mBEEF gives NbTaAs2 (space group Pc, No. 7) (remark: doubtful: it includes the strain energy of another functional's geometry) an energy of mixing from NbAs and TaAs in the I41md structure of -1.965 meV/atom.